Computed values

Formula, Symmetry, System, Theory, Remark, Result
LiZnP, F-43m, -2% biaxial strain in the (111) plane, r2SCAN meta-GGA, -, "energy relative to the unstrained cell 7.420 meV/atom; mean in-plane stress, positive in tension -3.776 GPa"
Sn2PtPdS8, "P-1, no. 2", +2.4% biaxial strain in the (100) plane, rev-vdW-DF2, -, "energy relative to the unstrained cell 12.02 meV/atom; mean in-plane stress, positive in tension 3.718 GPa"
PbCs2Cl2At2, "I4/mmm, no. 139", -2% uniaxial strain along [110], DFT-LDA, -, "energy relative to the unstrained cell 1.400 meV/atom; uniaxial stress, positive in tension -0.553 GPa"
Cs2RbRhF6, R-3, +2.25% shear strain between [11-20] and [0001], PET-MAD-S 1.6 (machine-learned potential), doubtful, energy relative to the unstrained cell 0.774 meV/atom; shear stress 0.552 GPa